Relaxed structures from a DFT study of interstitial H near the interface of ZrO2/SiO2 on Si(001)

They can include metastable forms and reference structures, such as a clean host or a free molecule. Learned potentials proposed many of the starting structures, and made any amorphous part.

A periodic cell (H5O130Si122Zr33, charge +1), relaxed in HSE06:
290
Lattice="10.8885 0 0 0 10.8885 0 1.0815 -0.3679 38.1182" pbc="T T T"
O 2.889 2.706 0.147
O 8.333 8.097 0.222
Si 4.063 3.829 0.309
Si 9.474 9.252 0.3
Si 1.628 1.715 0.448
Si 2.022 7.047 0.4
Si 7.211 6.967 0.536
Si 4.12 9.378 0.462
Si 7.536 1.787 0.687
Si 9.194 3.561 0.675
Si 0.26 8.139 1.575
Si 2.847 0.041 1.657
Si 5.684 2.775 1.715
Si 3.049 5.45 1.731
Si 8.514 -0.009 1.779
Si 8.32 5.382 1.837
Si 5.649 8.188 1.785
Si 0.134 2.747 1.884
Si 4.282 1.368 3.025
Si 9.801 6.789 3.032
Si 1.543 9.523 3.035
Si 1.585 4.151 3.096
Si 7.049 9.558 3.097
Si 9.817 1.283 3.235
Si 6.942 4.105 3.204
Si 4.357 6.788 3.157
Si 5.646 0.02 4.424
Si 2.942 2.735 4.415
Si 2.928 8.178 4.414
Si 8.422 8.155 4.41
Si 8.37 2.699 4.469
Si 0.234 5.482 4.466
Si 0.28 10.827 4.538
Si 5.657 5.463 4.575
Si 1.624 1.369 5.827
Si 6.999 1.36 5.814
Si 4.264 4.076 5.839
Si 9.751 4.086 5.803
Si 1.583 6.84 5.812
Si 7.072 6.831 5.843
Si 4.298 9.534 5.795
Si 9.75 9.492 5.833
Si 8.377 -0.006 7.146
Si 2.969 0.013 7.192
Si 0.227 2.725 7.164
Si 5.652 2.726 7.17
Si 8.409 5.443 7.194
Si 2.923 5.469 7.167
Si 0.221 8.153 7.195
Si 5.676 8.188 7.171
Si 9.729 1.36 8.508
Si 1.573 4.114 8.522
Si 7.013 4.079 8.528
Si 4.306 6.808 8.523
Si 1.583 9.526 8.529
Si 7.04 9.546 8.535
Si 4.329 1.376 8.556
Si 9.758 6.804 8.568
Si 5.708 0.024 9.9
Si 11.069 -0.022 9.857
Si 8.359 2.706 9.883
Si 2.967 2.784 9.864
Si 5.66 5.444 9.888
Si 11.111 5.442 9.915
Si 2.963 8.181 9.887
Si 8.38 8.176 9.905
Si 1.571 1.381 11.1
Si 9.694 4.087 11.224
Si 1.596 6.822 11.247
Si 6.998 6.817 11.248
Si 4.365 9.537 11.228
Si 7.037 1.36 11.318
Si 4.327 4.106 11.3
Si 9.716 9.538 11.294
Si 2.979 0.091 12.428
Si 11.068 2.656 12.458
Si 2.978 5.519 12.632
Si 8.35 5.468 12.601
Si 11.119 8.176 12.604
Si 8.34 -0.038 12.724
Si 5.686 2.732 12.685
Si 5.691 8.181 12.659
Si 1.536 4.046 13.731
Si 1.679 9.612 13.768
Si 4.287 1.318 13.96
Si 9.789 1.33 13.956
Si 7.021 4.129 14.05
Si 9.738 6.824 13.961
Si 4.265 6.922 14.078
Si 7.01 9.482 14.179
Si 2.627 2.525 15.09
Si 10.94 5.185 15.09
Si 0.568 0.193 15.18
Si 8.73 2.978 15.214
Si 3.289 8.78 15.24
Si 5.865 5.772 15.341
Si 5.103 10.402 15.258
Si 8.246 7.856 15.494
O 1.574 1.398 15.628
O 9.847 4.09 15.698
O 7.07 6.772 15.797
H 0.834 5.804 16.182
O 3.038 3.346 16.433
O 8.17 2.221 16.553
O 11.21 10.259 16.582
H 5.38 -0.062 16.66
O 2.503 8.667 16.712
O 5.138 5.406 16.755
O 8.908 8.118 16.989
Si 1.295 9.377 17.549
Si 7.868 2.745 18.048
Si 2.58 3.413 17.977
O 6.473 3.559 17.976
O 10.035 5.953 18.04
O 1.067 4.023 18.123
Si 5.311 4.662 18.163
Si 9.793 7.543 18.228
O 11.233 8.275 18.253
O 9.222 3.515 18.535
O 2.64 1.933 18.6
O 3.821 4.226 18.662
Si 10.499 4.533 18.674
O 1.968 10.281 18.714
O 7.501 1.53 19.025
O 5.919 5.592 19.348
Si 2.043 0.782 19.534
O 9.036 7.789 19.677
O 11.428 1.266 19.934
O 6.639 10.135 20.046
Si 7.526 0.592 20.318
O 10.704 4.766 20.258
O 9.106 0.267 20.562
O 2.916 0.621 20.887
Si 6.348 5.223 20.862
Si 10.387 1.048 21.121
O 7.797 4.592 21.166
Si 9.189 8.025 21.274
Zr 5.96 8.835 21.341
O 5.262 4.185 21.508
O 6.317 6.685 21.581
O 7.044 1.265 21.702
O 10.341 8.991 21.697
O 3.239 5.801 21.763
Zr 9.702 4.499 21.859
O 10.024 2.434 21.951
O 4.123 8.275 22.001
O 9.315 6.621 22.137
O 7.826 8.587 22.066
O 2.822 3.197 22.224
Si 3.875 4.403 22.266
O 1.531 7.721 22.263
O 11.076 0.324 22.406
Si 2.999 7.22 22.48
O 5.393 10.295 22.654
Zr 3.098 1.074 22.788
O 11.259 4.838 23.224
Zr 0.682 9.27 23.211
Zr 7.552 6.657 23.385
O 2.583 10.009 23.37
Zr 6.559 0.897 23.588
O 4.841 1.949 23.658
O 1.589 1.865 23.821
O 3.842 4.614 23.926
O 6.444 5.045 23.946
Zr 10.418 1.587 24.022
O 8.832 4.914 24.024
O 8.396 2.038 24.091
O 3.321 7.231 24.149
Zr 1.832 3.874 24.234
O 5.862 7.638 24.151
Zr 4.426 9.233 24.219
O 10.629 -0.216 24.842
Zr 10.405 6.078 24.796
O 11.443 7.887 24.785
O 8.694 7.487 24.856
O 6.21 10.197 24.985
Zr 7.5 3.658 25.134
Zr 5.005 5.962 25.094
O 3.691 0.347 25.228
O 10.978 3.109 25.344
O 1.349 5.522 25.545
O 6.55 1.727 25.608
Zr 4.508 2.227 25.796
O 2.69 3.065 25.986
O 5.575 4.052 26.07
Zr 2.12 7.348 26.133
O 3.689 8.793 26.138
O 6.677 6.322 26.45
O 3.73 6.053 26.642
O 8.589 9.815 26.616
O 9.763 6.052 26.686
Zr 6.797 -0.185 26.846
Zr 8.281 7.632 26.855
Zr 10.513 10.454 26.898
O 1.46 0.825 27.025
O 7.973 3.776 27.048
O 1.276 9.171 27.018
Zr 3.02 10.496 27.038
O 9.922 1.501 27.164
Zr 0.922 2.767 27.223
O 4.701 0.947 27.473
O 6.481 8.888 27.695
Zr 6.48 4.966 27.996
O 9.971 7.999 28.109
O 1.861 6.896 28.19
O 7.246 1.198 28.298
O 10.373 3.966 28.327
O 2.232 3.778 28.448
Zr 8.885 2.525 28.52
O 4.907 3.715 28.621
Zr 3.334 5.498 28.636
O 8.021 6.227 28.659
Zr 9.958 5.932 28.826
O 5.182 6.437 28.987
O 2.772 9.713 29.047
O 10.599 10.385 29.015
Zr 11.697 8.56 29.13
Zr 5.567 1.903 29.318
Zr 5.772 8.362 29.531
O 11.704 1.926 29.565
O 7.305 3.547 29.562
O 5.396 10.533 29.805
O 3.7 1.547 30.037
O 11.018 6.988 30.248
Zr 2.307 2.995 30.353
O 9.146 1.88 30.471
O 2.832 5.118 30.518
O 7.373 8.268 30.556
Zr 10.861 0.512 30.746
Zr 3.611 10.39 30.686
O 9.539 4.639 30.977
O 4.45 8.524 31.081
O 11.732 9.398 31.056
O 5.877 2.473 31.425
Zr 7.917 3.341 31.472
O 1.913 0.874 31.768
O 1.058 3.689 31.881
Si 7.705 8.412 32.122
O 3.525 3.426 32.213
Si 10.579 4.49 32.198
O 7.061 4.946 32.279
Zr 11.156 7.89 32.33
O 2.411 7.226 32.423
O 9.166 7.869 32.379
O 9.879 0.197 32.517
Si 4.802 2.589 32.648
Zr 2.51 5.202 32.649
O 7.482 9.959 32.554
O 11.226 5.831 32.8
O 7.769 1.691 32.947
O 3.155 9.844 32.873
O 4.219 1.109 32.994
O 6.519 7.603 32.953
Si 8.458 0.171 33.214
Si 2.7 0.481 33.152
O 4.744 5.96 33.172
Zr 4.056 7.981 33.158
O 9.791 3.582 33.32
Si 6.383 5.964 33.31
H 7.064 1.915 33.574
O 5.495 3.196 34.003
O 11.15 8.726 34.127
O 1.915 0.799 34.487
O 2.44 5.229 34.602
O 7.199 5.831 34.709
O 8.297 0.027 34.817
Si 10.023 3.43 34.976
O 3.406 7.636 34.999
O 11.551 2.894 35.311
O 9.257 7.446 35.443
O 8.852 2.447 35.478
O 3.529 2.497 35.496
O 9.62 4.885 35.529
Si 5.148 2.744 35.569
Si 2.443 6.471 35.641
Si 10.741 8.137 35.572
O 6.278 1.537 35.675
Si 1.986 1.938 35.651
Si 8.482 6.049 35.703
Si 7.88 1.204 35.86
O 11.823 6.988 35.903
O 5.485 3.741 36.804
O 10.8 9.21 36.812
O 1.915 1.237 37.1
O 2.876 5.909 37.095
O 7.851 6.001 37.19
O 8.175 0.762 37.349
H 10.717 3.578 37.437
H 5.85 9.584 37.369
O 4.12 7.882 38.089

A periodic cell (H5O130Si122Zr33, net moment 1 μB), relaxed in HSE06:
290
Lattice="10.8885 0 0 0 10.8885 0 1.0815 -0.3679 38.1182" pbc="T T T"
O 2.827 2.738 0.174
O 8.297 8.146 0.228
Si 4.012 3.848 0.31
Si 9.419 9.316 0.258
Si 1.596 1.714 0.439
Si 7.445 2.116 0.381
Si 1.982 7.077 0.384
Si 7.201 6.982 0.509
Si 4.104 9.394 0.45
Si 9.307 3.63 0.672
Si 2.829 0.053 1.648
Si 0.212 8.184 1.564
Si 8.428 0.107 1.679
Si 5.608 2.777 1.713
Si 3.012 5.484 1.73
Si 8.318 5.401 1.814
Si 5.634 8.2 1.766
Si 0.159 2.753 1.914
Si 4.252 1.367 3.038
Si 9.774 6.818 3.02
Si 1.514 9.543 3.021
Si 7.035 9.611 3.039
Si 1.585 4.173 3.111
Si 4.331 6.816 3.143
Si 9.752 1.312 3.191
Si 6.921 4.11 3.154
Si 5.627 0.023 4.416
Si 2.929 2.753 4.426
Si 2.901 8.199 4.406
Si 8.396 8.195 4.382
Si 0.229 -0.04 4.501
Si 8.335 2.723 4.451
Si 0.208 5.502 4.457
Si 5.637 5.477 4.541
Si 1.581 1.384 5.806
Si 6.976 1.375 5.801
Si 4.259 4.094 5.833
Si 9.721 4.105 5.788
Si 1.56 6.854 5.803
Si 7.045 6.853 5.812
Si 4.274 9.546 5.788
Si 9.725 9.511 5.818
Si 8.354 0.01 7.136
Si 2.936 0.029 7.174
Si 5.636 2.738 7.165
Si 11.086 2.742 7.152
Si 2.905 5.483 7.156
Si 8.382 5.466 7.175
Si 5.65 8.196 7.159
Si 11.086 8.169 7.183
Si 4.302 1.389 8.542
Si 9.706 1.373 8.499
Si 1.552 4.125 8.509
Si 6.996 4.096 8.519
Si 4.285 6.819 8.517
Si 1.562 9.539 8.519
Si 7.017 9.556 8.522
Si 9.734 6.818 8.555
Si 11.047 -0.01 9.848
Si 5.682 0.033 9.887
Si 8.34 2.72 9.877
Si 2.944 2.795 9.856
Si 5.64 5.454 9.882
Si 11.09 5.453 9.903
Si 2.943 8.192 9.88
Si 8.357 8.187 9.896
Si 1.552 1.39 11.094
Si 9.678 4.095 11.22
Si 1.576 6.831 11.238
Si 6.98 6.824 11.243
Si 4.347 9.544 11.223
Si 7.015 1.369 11.307
Si 4.307 4.114 11.293
Si 9.697 9.547 11.285
Si 2.959 0.098 12.421
Si 11.052 2.664 12.457
Si 2.958 5.526 12.626
Si 8.33 5.472 12.597
Si 11.099 8.183 12.597
Si 8.319 -0.03 12.715
Si 5.666 2.739 12.679
Si 5.674 8.187 12.656
Si 1.524 4.051 13.731
Si 1.662 9.616 13.762
Si 4.268 1.322 13.952
Si 9.773 1.332 13.951
Si 7.004 4.13 14.05
Si 9.722 6.827 13.954
Si 4.25 6.924 14.076
Si 6.998 9.486 14.176
Si 2.614 2.528 15.092
Si 10.923 5.188 15.086
Si 0.552 0.192 15.179
Si 8.713 2.974 15.215
Si 3.273 8.784 15.235
Si 5.088 10.407 15.25
Si 5.849 5.772 15.346
Si 8.237 7.856 15.494
O 1.554 1.402 15.616
O 9.828 4.093 15.683
O 7.054 6.778 15.785
H 0.815 5.809 16.178
O 3.032 3.334 16.439
O 8.166 2.209 16.552
O 11.202 10.261 16.582
H 5.362 -0.054 16.651
O 2.49 8.671 16.703
O 5.131 5.407 16.762
O 8.904 8.104 16.984
Si 1.287 9.38 17.554
Si 2.576 3.4 17.989
O 6.469 3.549 17.953
O 10.038 5.944 18.038
Si 7.863 2.733 18.052
O 1.063 4.013 18.118
Si 5.313 4.653 18.17
Si 9.788 7.532 18.232
O 11.225 8.271 18.243
O 9.221 3.507 18.522
O 2.641 1.922 18.611
O 3.821 4.217 18.66
Si 10.497 4.523 18.686
O 1.969 10.279 18.712
O 7.488 1.523 19.029
O 5.932 5.573 19.351
Si 2.054 0.769 19.56
O 9.026 7.779 19.67
O 11.439 1.25 19.953
O 6.644 10.117 20.043
Si 7.53 0.574 20.323
O 10.707 4.749 20.262
O 9.115 0.258 20.535
O 2.933 0.598 20.901
Si 6.371 5.208 20.869
Si 10.387 1.029 21.134
O 7.818 4.562 21.147
Si 9.199 8.01 21.272
Zr 5.976 8.826 21.363
O 5.282 4.173 21.509
O 6.355 6.675 21.573
O 7.06 1.238 21.71
O 10.373 8.959 21.662
O 3.255 5.774 21.758
Zr 9.715 4.476 21.883
O 10.031 2.418 21.954
O 4.138 8.246 21.967
O 9.318 6.602 22.122
O 7.851 8.589 22.075
O 2.856 3.165 22.233
Si 3.895 4.382 22.277
O 1.549 7.693 22.252
O 11.049 0.289 22.417
Si 3.018 7.196 22.471
O 5.381 10.293 22.657
Zr 3.142 1.043 22.82
O 11.281 4.805 23.228
Zr 0.692 9.236 23.208
Zr 7.578 6.648 23.4
O 2.587 9.974 23.363
Zr 6.58 0.873 23.609
O 4.877 1.945 23.672
O 1.607 1.825 23.811
O 3.858 4.604 23.929
O 6.469 5.033 23.934
Zr 10.435 1.552 24.048
O 8.854 4.888 24.012
O 8.415 2.01 24.092
O 3.346 7.217 24.137
O 5.884 7.627 24.14
Zr 1.854 3.837 24.247
Zr 4.437 9.217 24.229
Zr 10.424 6.036 24.821
O 11.463 7.844 24.773
O 10.643 10.631 24.843
O 8.723 7.454 24.868
O 6.238 10.17 24.978
Zr 7.512 3.634 25.136
Zr 5.034 5.942 25.097
O 3.72 0.316 25.192
O 11.007 3.077 25.351
O 1.379 5.489 25.548
O 6.578 1.696 25.62
Zr 4.538 2.198 25.823
O 2.716 3.026 25.988
O 5.592 4.022 26.049
Zr 2.143 7.317 26.13
O 3.713 8.765 26.134
O 6.704 6.276 26.447
O 3.754 6.03 26.63
O 8.61 9.77 26.627
O 9.787 6.008 26.698
Zr 6.815 -0.231 26.86
Zr 8.307 7.586 26.88
Zr 10.528 10.426 26.91
O 1.481 0.786 26.997
O 7.994 3.752 27.034
O 1.29 9.131 27.005
Zr 3.037 10.466 27.033
O 9.943 1.466 27.162
Zr 0.946 2.729 27.256
O 4.72 0.894 27.461
O 6.498 8.839 27.688
Zr 6.508 4.913 28.014
O 9.985 7.945 28.131
O 1.899 6.87 28.183
O 7.271 1.141 28.3
O 10.399 3.928 28.321
O 2.259 3.761 28.448
Zr 8.897 2.492 28.537
O 4.923 3.666 28.591
Zr 3.364 5.468 28.632
O 8.039 6.178 28.664
Zr 9.97 5.877 28.872
O 5.211 6.394 28.974
O 2.81 9.68 29.013
O 10.633 10.338 29.01
Zr 0.843 8.52 29.119
Zr 5.613 1.877 29.349
O 0.9 1.88 29.525
Zr 5.781 8.329 29.53
O 7.307 3.457 29.557
O 5.415 10.494 29.804
O 3.735 1.508 30.034
O 11.058 6.959 30.252
O 9.252 1.854 30.425
Zr 2.353 2.963 30.357
O 2.886 5.1 30.517
O 7.386 8.191 30.53
Zr 10.894 0.483 30.744
Zr 3.617 10.36 30.674
O 9.565 4.632 30.926
O 0.939 9.366 31.032
O 4.449 8.487 31.066
O 5.857 2.49 31.416
Zr 7.931 3.24 31.564
O 1.954 0.868 31.776
O 1.08 3.689 31.846
Si 10.6 4.499 32.145
Si 7.718 8.406 32.094
O 3.536 3.395 32.23
O 7.089 4.928 32.265
Zr 11.174 7.888 32.311
O 9.882 0.074 32.439
O 2.437 7.214 32.428
O 9.186 7.868 32.357
O 7.461 9.955 32.448
Zr 2.54 5.185 32.64
Si 4.844 2.593 32.691
O 7.838 1.704 32.794
O 11.251 5.829 32.774
O 6.54 7.586 32.937
O 3.206 9.843 32.868
Si 8.409 0.232 33.083
O 4.258 1.117 33.055
Zr 4.086 7.967 33.146
Si 2.748 0.48 33.16
O 4.76 5.951 33.153
O 9.813 3.602 33.275
Si 6.404 5.941 33.284
O 5.447 3.28 34.042
O 11.187 8.711 34.115
O 1.936 0.777 34.491
O 2.444 5.227 34.599
O 8.24 0.019 34.697
O 7.206 5.827 34.698
Si 10.019 3.413 34.924
O 3.429 7.63 35
O 11.547 2.879 35.291
O 8.862 2.419 35.395
O 9.277 7.428 35.428
O 3.515 2.493 35.536
O 9.622 4.861 35.517
Si 10.753 8.131 35.547
Si 1.979 1.928 35.642
Si 5.14 2.763 35.574
Si 2.454 6.473 35.626
Si 7.853 1.191 35.739
O 6.247 1.558 35.725
Si 8.494 6.033 35.675
O 11.84 6.999 35.919
O 5.438 3.768 36.827
O 10.786 9.22 36.782
O 1.877 1.231 37.105
O 2.873 5.917 37.096
O 8.236 0.706 37.233
O 7.861 6.014 37.169
H 5.828 9.604 37.359
H 10.854 3.716 37.463
H 8.073 3.063 37.814
O 4.085 7.912 38.094

A periodic cell (H5O130Si122Zr33, charge -1), relaxed in HSE06:
290
Lattice="10.8885 0 0 0 10.8885 0 1.0815 -0.3679 38.1182" pbc="T T T"
O 2.909 2.68 0.222
Si 4.077 3.814 0.294
O 8.421 8.161 0.3
Si 2.082 7.011 0.353
Si 9.577 9.303 0.354
Si 1.664 1.659 0.464
Si 7.331 6.975 0.507
Si 4.176 9.364 0.452
Si 7.581 1.785 0.613
Si 9.265 3.538 0.679
Si 0.336 8.112 1.575
Si 2.908 0.014 1.674
Si 5.734 2.766 1.678
Si 3.086 5.432 1.729
Si 8.546 0.016 1.782
Si 8.394 5.37 1.833
Si 5.714 8.156 1.751
Si 0.178 2.709 1.906
Si 4.344 1.359 3.015
Si 9.866 6.775 3.034
Si 1.605 9.492 3.044
Si 1.629 4.129 3.097
Si 4.408 6.772 3.138
Si 7.093 9.543 3.077
Si 6.99 4.091 3.18
Si 9.845 1.274 3.259
Si 5.692 -0.001 4.417
Si 2.992 2.715 4.408
Si 8.468 8.141 4.398
Si 2.986 8.155 4.418
Si 8.405 2.695 4.476
Si 0.281 5.458 4.472
Si 0.319 10.798 4.533
Si 5.702 5.443 4.559
Si 1.663 1.348 5.818
Si 7.038 1.341 5.813
Si 4.309 4.059 5.833
Si 9.789 4.074 5.81
Si 1.631 6.817 5.813
Si 7.113 6.814 5.831
Si 4.344 9.519 5.797
Si 9.789 9.47 5.833
Si 8.415 -0.026 7.145
Si 3.003 -0.007 7.19
Si 0.265 2.702 7.161
Si 5.687 2.704 7.169
Si 2.964 5.445 7.168
Si 8.442 5.428 7.195
Si 0.26 8.129 7.194
Si 5.716 8.167 7.168
Si 9.764 1.34 8.509
Si 1.607 4.091 8.522
Si 7.045 4.06 8.527
Si 4.343 6.789 8.524
Si 1.616 9.507 8.528
Si 7.075 9.526 8.535
Si 4.359 1.358 8.555
Si 9.79 6.785 8.569
Si 5.735 0.003 9.898
Si 11.099 -0.045 9.86
Si 8.388 2.684 9.883
Si 2.994 2.761 9.87
Si 5.69 5.421 9.891
Si 11.139 5.416 9.915
Si 2.993 8.159 9.887
Si 8.41 8.154 9.909
Si 1.597 1.359 11.107
Si 9.719 4.064 11.228
Si 1.622 6.799 11.246
Si 4.39 9.519 11.229
Si 7.061 1.339 11.318
Si 4.353 4.085 11.305
Si 7.024 6.795 11.252
Si 9.744 9.516 11.298
Si 3.002 0.068 12.436
Si 11.088 2.632 12.466
Si 8.369 5.439 12.607
Si 2.998 5.496 12.636
Si 11.142 8.147 12.607
Si 8.36 -0.063 12.724
Si 5.708 2.708 12.69
Si 5.71 8.16 12.658
Si 1.555 4.024 13.737
Si 1.696 9.586 13.771
Si 4.305 1.299 13.97
Si 9.802 1.306 13.961
Si 9.756 6.797 13.963
Si 7.035 4.105 14.063
Si 4.279 6.908 14.079
Si 7.027 9.458 14.178
Si 2.639 2.502 15.103
Si 10.954 5.157 15.099
Si 0.577 0.161 15.182
Si 8.737 2.943 15.232
Si 5.869 5.752 15.349
Si 3.301 8.763 15.255
Si 5.122 10.38 15.264
Si 8.261 7.83 15.492
O 1.587 1.365 15.612
O 9.86 4.058 15.688
O 7.083 6.747 15.789
H 0.848 5.775 16.189
O 3.024 3.314 16.451
O 8.18 2.182 16.564
O 11.219 10.232 16.58
H 5.409 -0.086 16.664
O 5.117 5.407 16.75
O 2.514 8.658 16.721
O 8.926 8.102 16.972
Si 1.301 9.363 17.569
O 6.465 3.556 17.904
Si 2.562 3.386 18.003
O 10.033 5.933 18.024
Si 7.848 2.728 18.056
O 1.051 4.005 18.128
Si 5.303 4.649 18.16
Si 9.791 7.522 18.233
O 11.237 8.247 18.244
O 9.206 3.502 18.521
O 2.621 1.912 18.626
O 3.814 4.208 18.654
Si 10.482 4.518 18.697
O 1.964 10.274 18.723
O 7.431 1.54 19.037
O 5.92 5.567 19.334
Si 2.027 0.763 19.583
O 9.009 7.78 19.649
O 11.403 1.238 19.945
O 6.587 10.128 20.04
Si 7.48 0.578 20.329
O 10.678 4.759 20.267
O 9.07 0.272 20.51
O 2.894 0.601 20.924
Si 6.329 5.221 20.868
Si 10.34 1.038 21.125
O 7.77 4.565 21.141
Si 9.156 8.023 21.256
Zr 5.913 8.848 21.38
O 5.223 4.196 21.495
O 6.31 6.694 21.551
O 10.328 8.977 21.635
O 7.019 1.234 21.72
O 3.19 5.789 21.737
O 9.981 2.433 21.93
Zr 9.668 4.489 21.89
O 4.065 8.258 21.868
O 9.267 6.615 22.099
O 7.81 8.604 22.053
O 2.809 3.177 22.229
O 1.485 7.709 22.233
Si 3.836 4.404 22.266
O 10.987 0.302 22.413
Si 2.961 7.223 22.436
O 5.312 10.316 22.668
Zr 3.094 1.061 22.854
O 11.225 4.828 23.22
Zr 11.519 9.248 23.201
Zr 7.53 6.677 23.387
O 2.527 9.977 23.355
Zr 6.525 0.892 23.628
O 4.834 1.979 23.672
O 1.539 1.847 23.798
O 3.796 4.64 23.913
O 6.413 5.068 23.906
Zr 10.373 1.57 24.047
O 8.798 4.911 23.997
O 8.353 2.038 24.078
O 3.301 7.261 24.1
O 5.828 7.674 24.091
Zr 1.796 3.859 24.246
Zr 4.368 9.253 24.245
O 10.569 -0.239 24.825
Zr 10.359 6.05 24.832
O 8.671 7.483 24.848
O 11.4 7.855 24.758
O 6.158 10.199 25
Zr 7.448 3.662 25.128
Zr 4.977 5.979 25.07
O 3.643 0.354 25.156
O 10.938 3.107 25.338
O 1.317 5.511 25.546
O 6.524 1.723 25.623
Zr 4.48 2.227 25.832
O 2.658 3.043 25.96
O 5.529 4.054 26.012
Zr 2.075 7.346 26.129
O 3.645 8.8 26.135
O 6.64 6.306 26.409
O 3.69 6.066 26.593
O 8.527 9.815 26.601
O 9.709 6.031 26.699
Zr 6.728 -0.205 26.892
Zr 8.231 7.63 26.864
Zr 10.443 10.462 26.907
O 1.395 0.818 26.951
O 7.933 3.792 27.02
O 1.207 9.159 26.981
Zr 2.938 10.494 27.031
O 9.858 1.507 27.153
Zr 0.861 2.754 27.262
O 4.65 0.893 27.437
O 6.474 8.838 27.7
Zr 6.436 4.937 27.991
O 9.897 7.982 28.107
O 1.834 6.906 28.165
O 7.198 1.188 28.289
O 2.207 3.745 28.399
O 10.318 3.977 28.351
O 4.857 3.674 28.525
Zr 8.829 2.525 28.561
Zr 3.286 5.473 28.601
O 7.929 6.26 28.661
Zr 9.865 5.922 28.883
O 5.145 6.385 28.947
O 2.686 9.752 28.995
O 10.539 10.369 28.977
Zr 11.634 8.549 29.124
Zr 5.53 1.91 29.343
O 11.684 1.899 29.475
O 7.229 3.513 29.548
Zr 5.789 8.285 29.549
O 5.392 10.521 29.768
O 3.649 1.54 29.996
O 10.938 6.99 30.236
O 9.154 1.867 30.423
Zr 2.226 2.993 30.357
O 2.708 5.108 30.427
Zr 3.595 10.393 30.626
Zr 10.803 0.505 30.733
O 7.304 8.205 30.693
O 4.37 8.485 30.931
O 9.402 4.647 31.024
O 11.666 9.408 31.011
O 5.757 2.518 31.388
Zr 7.799 3.285 31.587
O 1.83 0.914 31.774
O 0.938 3.741 31.781
O 3.404 3.407 32.187
Si 10.494 4.543 32.207
Si 7.624 8.401 32.267
O 9.764 0.055 32.398
O 6.951 4.869 32.423
Zr 11.098 7.979 32.39
O 2.207 7.362 32.453
O 9.105 7.925 32.528
Zr 2.46 5.312 32.565
O 4.327 6.019 32.583
Si 4.718 2.63 32.651
O 3.163 9.852 32.713
O 7.332 9.947 32.654
O 7.764 1.731 32.815
O 11.108 5.902 32.791
O 4.176 1.133 32.988
Zr 4.067 7.874 33.006
Si 8.34 0.263 33.12
Si 2.687 0.453 33.102
O 6.482 7.506 33.097
O 9.845 3.623 33.408
Si 6.634 5.894 33.623
O 5.35 3.252 34.017
O 11.273 8.886 34.172
O 1.977 0.666 34.511
O 7.99 5.846 34.512
O 2.409 5.257 34.569
H 5.585 5.683 34.601
O 8.364 0.157 34.754
Si 10.147 3.434 35.02
O 3.678 7.546 34.951
O 11.607 2.744 35.349
O 3.541 2.408 35.59
O 8.873 2.602 35.566
Si 5.139 2.748 35.552
Si 2.637 6.474 35.592
O 9.612 7.516 35.644
Si 11.022 8.31 35.641
O 6.297 1.601 35.718
Si 2.03 1.804 35.667
O 10.079 4.893 35.714
Si 7.91 1.31 35.781
Si 8.948 6.067 35.752
O 1.278 7.249 36.01
O 5.448 3.757 36.813
O 10.978 9.353 36.921
O 1.959 1.116 37.142
O 3.026 5.849 37.063
O 8.094 5.994 37.147
O 8.229 0.799 37.278
H 5.898 9.59 37.37
H 10.878 3.558 37.484
O 4.165 7.875 38.104
